reaction TiCpCl3* → TiCpCl2* + Cl* on Si-terminated C49-TiSi2(021) (axes a < c < b); harmonic transition-state theory on RPBE//rev-vdW-DF2 (remark: DFT didn't follow the whole path; the reactant is unbound in this method, so this means little); 200 °C forward rate constant, log10(k/s⁻¹) 10.3; 300 °C forward rate constant, log10(k/s⁻¹) 10.7; 400 °C forward rate constant, log10(k/s⁻¹) 10.9
MoO2Cl2 on θ = 0.5 ML O (threefold hollows, 2×1) on W(110), undissociated, 0.88 molecules/nm²; rev-vdW-DF2 (remark: partly dissociated, with a bond stretched by over 18%; at best metastable, as a reacted form is lower in r2SCAN+rVV10); d_min(Mo_ads-W_surf) 2.67 Å